Compound; Symmetry; Theory; Remark; E_f [eV/atom]
In3Al2NSb4; R3m; PET-OMat-S (machine-learned potential); -; 0.0
BaSrSi; F-43m; RPA@r2SCAN; -; -0.4
MgZrGa2; P4/mmm; SOGGA; -; -0.5
Sn3TeSe8; R-3m; DFT (LDA); doubtful: it includes the strain energy of another functional's geometry; -0.2
ZrTe; P-6m2; r2SCAN+SOC; -; -1.0
Ba4Te3Se; Pm-3m; DFT (r2SCAN); -; -2.2
Zr3CuAl3Ge2; P-62m; OFR2; doubtful: it includes the strain energy of another functional's geometry; -0.6
YScInN3; Imm2; SCAN; doubtful: it includes the strain energy of another functional's geometry; -1.3
ScPdAgZn; F-43m; hybrid DFT (HSE06); -; -0.6
InAlSe3; R3c; PET-OMAD-S (machine-learned potential); -; -0.6
AuCu4Sb; F-43m; DFT (LDA); -; 0.1
WTi5N3; P3m1; DFT-PBEsol; -; -1.2